r²SCAN+rVV10 predicts that a 5-atom Pd cluster on bare TiC(100) (lowest heaped or upright form) has a d_min(Pd-Pd) in the cluster of 2.65 angstrom, a distance to the nearest surface C atom of 1.99 angstrom, a sum of the Bader charges of the cluster atoms of -0.86 e, a net Hirshfeld spin moment of the cluster of 0.0 μB and an adhesion energy from a single-point free-cluster reference at the supported geometry (positive if bound) of 9.89 eV.